Computed values

| Compound | Space group | Functional | Remark | Result |
|---|---|---|---|---|
| WNb2VSe8 | #25 | r²SCAN+D3(BJ) | - | ρ 6.798 g/cm^3; mean nearest-neighbour distance 2.538 angstrom; a-axis length 3.397 angstrom; b-axis lattice constant 12.88 angstrom; lattice parameter c 5.875 angstrom; mean bond length between the V site and its 6 nearest neighbours 2.524 angstrom |
| Ga6As5Sb | #156 | PBEsol | without LO-TO splitting | highest phonon wavenumber at q = 0 (without LO–TO splitting) 266 cm⁻¹ |
| BaCsP | #216 | PBEsol | doubtful | static relative permittivity 13.4 |
| TiBa2O3H | #71 | PBEsol | - | density of electronic states g(E) within roughly 0.4 eV on either side of the Fermi level 0.351 states/eV per atom; Hill-averaged shear modulus G_H 48.41 GPa; polycrystalline Young's modulus (Hill) 124.8 GPa; highest phonon frequency at q = 0 for the cell used in the calculation 1545 cm⁻¹; isotropic Poisson ratio (VRH) 0.289; longitudinal sound speed in the polycrystalline material 5.232 km/s |